First-principles data

compound	space group	case	method	remark	surface energy [J m-2]	observed
4H-metallic silver	-	(0001) surface, 7.2 Å thick film	DFT (PBE)	-	0.72	Ag (Fm-3m): mean surface energy 1.14 J/m² (crystal-vapor)
hcp elemental manganese	P63/mmc	(0001) surface, 8.0 Å thick film	PET-OMAD-S (machine-learned potential)	-	3.09	-
Zr4PtZn	C2/m	(1 0 0) surface, 16.1 Å thick film	DFT (PBE)	doubtful: it includes the strain energy of another functional's geometry	2.23	-
Cd2ZnSSe2	I-4m2	(1 0 0) surface, 4.2 Å thick film	DFT (PBE)	-	0.24	-
B1 yttrium monoantimonide	-	(0 0 1) surface, 12.2 Å thick film	SevenNet-0 (machine-learned potential)	-	0.53	-
rhombohedral BiAlO3	R3c	(11-20) surface, 8.0 Å film	optB88-vdW	doubtful: it includes the strain energy of another functional's geometry	1.53	-
HfFeSe	F-43m	(1 1 0) surface, 8.1 Å thick film	PET-OMAD-S (machine-learned potential)	-	1.33	-
CuPt-type In0.5Ga0.5As	-	(11-20) surface, 4.2 Å thick film	DFT (PBE)	doubtful: it includes the strain energy of another functional's geometry	0.39	-
dizirconium silicide (Zr2Si)	I4/mcm	(1 0 1) surface, 6.2 Å thick film	DFT (PBE)	doubtful: it includes the strain energy of another functional's geometry	1.96	-
Co2NiSi6	P-3m1	(10-10) surface, 13.0 Å thick film	PET-MAD-S 1.6 (machine-learned potential)	-	1.98	-
CoFe	R-3m	(11-20) surface, 7.5 Å thick film	PET-OMat-S (machine-learned potential)	-	2.44	-
ordered In0.8Al0.2Sb	Cm	(0 1 0) surface, 9.1 Å thick film	r2SCAN meta-GGA	-	0.46	-
TaW2Mo	C2/c	(0 0 1) surface, 4.5 Å thick film	DFT (PBEsol)	-	3.21	-
CaTiO2Te	P3m1	(11-20) surface, 5.5 Å film	DFT (PBEsol)	doubtful: it includes the strain energy of another functional's geometry	0.49	-
ordered Zr0.5Ti0.5O2	P2/c	(0 0 1) surface, 5.1 Å thick film	DFT (PBEsol)	-	1.10	-
indium metal (In)	Im-3m	(0 0 1) surface, 17.2 Å thick film	SevenNet-0 (machine-learned potential)	-	0.29	In (I4/mmm): mean surface energy 0.674 J/m² (high temperature, near melting point)
ScZrGa2Ge2	Amm2	(0 1 0) surface, 7.7 Å thick film	PET-OMAD-S (machine-learned potential)	-	1.34	-
MnCoPtNi	Pmm2	(1 1 0) surface, 8.5 Å thick film	DFT-LDA	doubtful: it includes the strain energy of another functional's geometry	2.59	-
PdNiGeSi	Pmm2	(1 1 0) surface, 9.3 Å thick film	r2SCAN meta-GGA	doubtful: it includes the strain energy of another functional's geometry	0.75	-
InTaS2Se2	P21/c	(001) surface, 6.3 Å film	r2SCAN meta-GGA	doubtful: it includes the strain energy of another functional's geometry	0.22	-
Ni2TlS2	I4/mmm	(1 0 0) surface, 7.4 Å thick film	DFT-LDA	-	0.69	-
Hf4NbC3N2	Imm2	(0 1 0) surface, 4.5 Å thick film	r2SCAN meta-GGA	-	1.90	-
Ga2CS	R3m	(11-20) surface, 10.5 Å film	DFT (PBEsol)	-	1.11	-
Mo	Im-3m	(110) surface, 11.1 Å film	PET-OMat-S (machine-learned potential)	-	2.78	Mo (bcc, Im-3m): mean surface energy 2.2 J/m²
V	Im-3m	(110) surface, 8.4 Å film	DFT (PBE)	doubtful: it includes the strain energy of another functional's geometry	2.43	V (bcc, Im-3m): mean surface energy 2.5 J/m²
fcc copper	-	(3 1 1) surface, 7.5 Å thick film	PET-MAD-S 1.6 (machine-learned potential)	-	1.86	Cu (fcc, Fm-3m): mean surface energy 1.75 J/m²
Ta3Mo2	Fmmm	(010) surface, 9.2 Å film	EAM (force field)	-	2.05	-
β-MoSi2	P6222	(11-20) surface, 8.4 Å film	DFT (PBE)	doubtful: it includes the strain energy of another functional's geometry	2.07	-
MgLiBi	F-43m	(110) surface, 6.9 Å film	DFT (PBEsol)	doubtful: the reference from which the result counts may be unsound	0.48	-
Pt2Rh	P-3m1	(0001) surface, 13.6 Å thick film	PET-OMat-S (machine-learned potential)	-	1.32	-
CdO	F-43m	(110) surface, 9.0 Å film	PBE+SOC	doubtful: it includes the strain energy of another functional's geometry	0.89	CdO (Fm-3m): mean surface energy 0.5 J/m² (rough surface enthalpy from heat of dissolution of powder, heat of solution calorimetry)
ordered Hg0.5Mg0.5S	P4/mmm	(1 1 0) surface, 10.7 Å thick film	PET-OMat-S (machine-learned potential)	-	0.21	-